Calculated properties

At the r2SCAN+rVV10 level, a wurtzite-phase ZnO (0001) layer between two grounded C-terminated TaC (111) contacts (8 cation planes thick, rock-salt TaC strained to fit the film, abrupt single-domain model, at the interface that the polarization points away from) (remark: not checked against measurements) shows a density of atomic contacts across the interface between film-side O and electrode-side C of 11.1 per nm², a minimum O(film)–C(electrode) interatomic distance d_min of 1.50 angstrom and an average contact length d_avg from oxygen in the film to carbon in the electrode of 1.50 angstrom.